compound, case, functional, remark, result
SiN(CH3)2* ⟶ N(CH3)2* + Si* at the Ni-terminated (100) facet of δ-phase Ni2Si (lattice constants b < a < c), -, r2SCAN+rVV10//rev-vdW-DF2, not checked against measurements; the surface itself rearranges, reaction energy (each species adsorbed separately) 0.20 eV
amorphous InGaZnO4 of low density (5.53 g/cm³), "O atom (bonded to 2 In, 1 Ga and 1 Zn; to 1 In, 1 Ga and 1 Zn without the defect; 2.64 Å from the defect) at an O vacancy holding one H (charge +1; as H on metal; the missing O was bonded to 2 In and 1 Ga; nearest metals Ga at 2.0 Å, In at 2.1 Å, In at 2.7 Å, Ga at 3.0 Å and Zn at 3.3 Å)", LAK on r2SCAN geometries, such values missed their lab check; a learned potential made the glass, quadrupole coupling C_Q of ¹⁷O -2.46 MHz
gaseous AsO(OH)2⁻, "singlet, anion of: dihydroxooxoarsenic", ωB97X-D3(BJ), -, shortest As-O distance (center to ligand) 1.667 Å; longest As-O distance (center to ligand) 1.846 Å; smallest O-As-O angle 98 degrees; largest O-As-O angle 100 degrees
a-SiO2 on a-InGaZnO4, O atom (bonded to 1 H at 0.99 Å and 2 In at 2.03 to 2.08 Å; bonded to the added H; 1.2 Å into the amorphous InGaZnO4 from the interface) at an O vacancy with added H (charge +3; 1.8 Å into the amorphous InGaZnO4 from the interface) in a stack, HSE06 ΔSCF, atoms' shifts narrowly missed their lab check; one small model of the interface; includes a wider rearrangement of the stack; atoms move off their sites; the passivant doesn't stay bonded at the defect, core-level O 1s binding-energy shift (relative to the same atom without the defect) 3.04 eV
free pair of neutral fluorine and nickel atoms, "lowest potential curve found, separated-atom asymptote set to zero", scalar-relativistic PBE0, not checked against measurements, interaction energy (1.5 Å apart) -3.342 eV
"free-standing Hf0.5Zr0.5O2 slab (parent phase: monoclinic P21/c, orientation: (-111), cation layers: 3)", "interleaved Hf and Zr planes, each face modified by 4 replacement(s) of one O with 2 F per 44 Å² cell", r2SCAN+rVV10, not checked against measurements, surface stress along the cell's 6.73 Å edge (positive if tensile) -0.13 N/m; surface stress perpendicular to the cell's 6.73 Å edge (positive if tensile) -1.09 N/m; magnitude of the shear surface stress along the cell's 6.73 Å edge 0.69 N/m
amorphous In-Ga-Zn-O (In:Ga:Zn = 1:1:2), "Zn atom (neighbours O at 1.90, 1.98, 1.98 and 1.99 Å; nearest metal In at 3.01 Å; 2.33 Å from the defect) at interstitial H (charge +1; as a hydroxyl; nearest metals Zn at 2.3 Å, In at 2.6 Å, In at 2.8 Å, Ga at 2.8 Å and Zn at 3.3 Å)", r2SCAN ΔSCF, "not checked against measurements; a learned potential made the glass; without the cell's charged background, about 0.2 eV higher per unit of positive charge", core-level Zn 2p binding-energy shift (relative to its element's mean in the defect-free film) 0.45 eV
Cl at the Σ9 (221)[1-10] symmetric tilt grain boundary in fcc Ir, "substituting for Ir 1.1 Å from the boundary plane, one solute atom per 0.89 nm²", r²SCAN, this method missed its lab check; the solute relaxes over 1 Å off that site, segregation energy from a substitutional site in bulk Ir (negative if bound) -1.40 eV